DFT results

ScPt2Sn (Cmcm) by r²SCAN => shortest Pt–Sn bond length 2.73 angstrom, shortest Sc–Pt bond length 2.80 angstrom
intermetallic MgZr2Ta (Pmmm) by r²SCAN => L* (CIELAB colour) 80, CIELAB a* 0.00, CIELAB yellow-blue coordinate b* 2, C* (CIELAB color) 2
Ac2CuGaO6 (actinium copper gallium oxide) (P4/mmm) by r2SCAN shifted to the HSE06 gap => refractive index extrapolated to infinite wavelength 2.70, clamped-ion dielectric permittivity ε(∞) 7.30, real refractive index (589 nm) 3.77, long-wavelength birefringence 0.440, birefringence (λ = 589 nm) 1.516, E_onset (direct absorption, α = 1/μm) 2.26 eV
MgBeSi2P4 (I-4) by r²SCAN => incompressibility 88 GPa
CmBN2 (R-3c) by r2SCAN shifted to the HSE06 gap => index of refraction at 589 nm for light polarized perpendicular to the c-axis 2.65, real part of the refractive index for E ∥ c at 589 nm 2.57
intermetallic NbFe5 (F-43m) by r²SCAN => L* (CIELAB colour) 82, CIELAB a* 0.00, CIELAB yellow-blue coordinate b* 9, C* (CIELAB color) 9
Zr2Fe21B6 (zirconium iron boride) (Fm-3m) by r²SCAN => Zr local moment -0.53 Bohr magnetons, B local moment -0.21 Bohr magnetons
Ti2Ni2RhPtAl2 (P-4m2) by r²SCAN => atomic volume 13.7 A^3/atom
intermetallic Mg4Pd5In (P4/mmm) by r²SCAN => Pd 4d contribution to N(EF) in states per eV per Pd atom 0.21, In 5s contribution to N(EF) in states per eV per In atom 0.082, In 5p contribution to N(EF) in states per eV per In atom 0.43
Rh6AuIn5 (Cmmm) by r²SCAN => E_form -0.44 eV atom⁻¹
CsZnCrTe3 (cesium zinc chromium telluride) (P2_1/m) by r2SCAN+rVV10 => Vzz(Cs) -5.25 ×10²¹ V/m², asymmetry parameter η of the Cs EFG tensor 0.80, Cs NQCC (absolute value) 0.436 MHz, highest Cs NQR frequency 0.087 MHz, Vzz(Zn) -2.45 ×10²¹ V/m², asymmetry parameter η of the Zn EFG tensor 0.07
RaPb2O2Te (P2_1/m) by r2SCAN+rVV10 => me* (2° from [001]) 0.38 m_e, electron effective mass at 2° from the normal to the bc plane 0.43 m_e, electron effective mass along [010] 1.3 m_e
Sr3Ni2Ge4 (C2/m) by r²SCAN => interband ε2 at 3 eV 11, interband ε2 at 5 eV 6.2
Ba4ScWReO12 (R3m) by r2SCAN shifted to the HSE06 gap => index of refraction at 589 nm for light polarized perpendicular to the c-axis 2.29, real part of the refractive index for E ∥ c at 589 nm 2.24
Mg6MnCrO8 (magnesium manganese chromium oxide) (P4/mmm) by r2SCAN+U (remark: metallic, and in good metals electrons carry most of the heat) => B/G 1.57, speed of sound (longitudinal) 8.72 km s⁻¹, transverse wave speed cT 5.12 km s⁻¹, average acoustic velocity 5.68 km s⁻¹, Debye characteristic temperature 791 K, κ_min 2.3 W/(m·K)
Co2O(PO4) (I4_1/amd) by r2SCAN+U => mean Bader charge on cobalt atoms 1.58 e, mean Bader charge on phosphorus atoms 3.90 e, mean Bader charge on oxygen atoms -1.41 e